First-principles data

Crystal	Space group	Case	Functional	Remark	Result
CdPSe$_{2}$S	-	Sb$_\text{Se}$ in a sheet, 1 in 12	LDA	doubtful	substitution energy 1.45 eV
CoNiCu5	I4mm	Fe substituting for Ni, 1 in 5	PBEsol	-	density of states within about 0.4 eV of the Fermi energy 0.602 states/eV per atom; spin polarization around the Fermi energy -37.70 %; M$_{tot}$ per cell 12.06 μ_B; largest atomic spin magnetic moment 2.506 μ_B
Zn$_{12}$Ag$_{3}$Ti	No. 123	Au$_\text{Ag}$ (site 1 of 2), 1 in 6	r2SCAN+SOC	doubtful: it includes the strain energy of another functional's geometry	substitution energy -0.50 eV
Al$_{3}$Ga$_{3}$N$_{5}$P	No. 8	-	r2SCAN+SOC	-	calculated largest E$_{g}$ near the Fermi energy 0.314 eV; calculated energy of the lowest unoccupied state relative to the highest occupied state 0.314 eV
Al$_{2}$BPAs$_{2}$(11$\bar{2}$0) slab	No. 156	3.7 Å film	HISS+SOC	-	electron affinity χ 4.18 eV
ZrSnTe4	Imma	(110) surface, 11.2 Å film	r2SCAN+SOC	-	ionization potential (IP) 5.35 eV
CdS	R3m	-	HSE06	-	lattice parameter along the a axis 4.166 Å; c lattice constant 40.72 Å
Zn$_{3}$Zr$_{4}$Hf	No. 123	Nb$_\text{Zr}$ (next to 4 Hf, 4 Zn and 4 Zr), 1 in 16	PET-OMAD-S (machine-learned potential)	doubtful: it relaxed to a cell whose proportions differ from the given one's by over 8%	substitution energy 0.46 eV
ZrCu2Zn	Fm-3m	-	r²SCAN	-	density of states within about 0.4 eV of the Fermi energy 0.352 states/eV per atom
K3NaFe2O8	P-3m1	Os substituting for Fe, 1 in 4	LDA+U	-	M$_{tot}$ per cell 8 μ_B; largest atomic spin magnetic moment 1.705 μ_B
Sr2SeBr2	R-3m	sheet, 1 layer	HSE06+D3	-	ionization potential (IP) 7.38 eV
Ba4PtPdBr2	P2/m	neutral Br interstitial, 32-atom cell	vdW-DF3-opt2	-	density of states within about 0.4 eV of the Fermi energy 0.506 states/eV per atom
Co2FeSi	Fm-3m	Pt substituting for Co, 1 in 16	r²SCAN	doubtful	density of states within about 0.4 eV of the Fermi energy 0.497 states/eV per atom
AlB2-type GdB$_{2}$(11$\bar{2}$0) slab	-	4.9 Å film	HSE06	doubtful: it includes the strain energy of another functional's geometry	surface energy 2.07 J/m^2
Rh$_{2}$Si(100) slab	No. 62	5.4 Å film	HSE06	doubtful: it includes the strain energy of another functional's geometry	surface energy 2.37 J/m^2
MgNb2Ir2	P4/mbm	-	PBEsol	-	density of states within about 0.2 eV of the Fermi energy 0.657 states/eV per atom